Computed values

[r2SCAN meta-GGA] ZnHfN2 (P3m1): E_f = -1.17 eV atom⁻¹
[r2SCAN meta-GGA] monoclinic barium gallate (BaGa2O4) (P21/m): E_f = -2.33 eV atom⁻¹
[r2SCAN+rVV10] 1T-ferrous chloride (P-3m1): E_f = -1.15 eV atom⁻¹ [measured: FeCl2 (R-3m): formation enthalpy -341.79 kJ/mol (298.15 K)]
[r2SCAN meta-GGA] orthorhombic LaNi4Rh (Cmmm): E_f = -0.29 eV atom⁻¹
[r2SCAN meta-GGA] ThRhC2 (Amm2): E_f = -0.38 eV atom⁻¹
[r2SCAN+rVV10] rhombohedral InSb3S6 (R3m): E_f = -0.37 eV atom⁻¹
[r2SCAN meta-GGA] trigonal potassium tellurite (K2TeO3) (P-3): E_f = -1.64 eV atom⁻¹
[r2SCAN+rVV10] cubic Rb2Sn2S3 (I213): E_f = -0.91 eV atom⁻¹
[r2SCAN meta-GGA] orthorhombic Sc3Se4 (Cmmm): E_f = -1.96 eV atom⁻¹
[r2SCAN meta-GGA] tetragonal Ba6Ga2O8(O2) (I4/m): E_f = -2.54 eV atom⁻¹
[HSE06 hybrid DFT] LiLa2TaO6 (P21/c): E_f = -3.23 eV atom⁻¹
[r2SCAN meta-GGA] triclinic ZrTi2O6 (P1): E_f = -3.43 eV atom⁻¹
[r2SCAN meta-GGA] Tb2CTe (R-3m): E_f = -1.09 eV atom⁻¹
[r2SCAN meta-GGA] YHf3N4 (C2/m): E_f = -1.92 eV atom⁻¹
[HSE06 hybrid DFT] AgGaO2 (Pna21): E_f = -1.24 eV atom⁻¹
[r2SCAN meta-GGA] trigonal ZnTaO3 (P-31m): E_f = -2.40 eV atom⁻¹
[r2SCAN meta-GGA] ScBe13 (Fm-3c): E_f = -0.17 eV atom⁻¹
[r2SCAN0] orthorhombic Tl3F5 (Pnma): E_f = -2.02 eV atom⁻¹
[r2SCAN meta-GGA] tetragonal ordered Hg0.2Cd0.8S (I-4m2): E_f = -0.69 eV atom⁻¹
[r2SCAN meta-GGA] tetragonal ErNi2Si2 (I4/mmm): E_f = -0.88 eV atom⁻¹
[r2SCAN+U] triclinic NiNb2O4(SeO3)2 (P-1): E_f = -1.90 eV atom⁻¹
[r2SCAN meta-GGA] hexagonal HfMoN (P-62m): E_f = -0.29 eV atom⁻¹
[r2SCAN meta-GGA] antifluorite potassium oxide: E_f = -1.17 eV atom⁻¹ [measured: formation enthalpy -363 kJ/mol, or -1.25 eV/atom (cubic)]
[r2SCAN+rVV10] rhombohedral BiSn3Te4 (R-3m): E_f = -0.20 eV atom⁻¹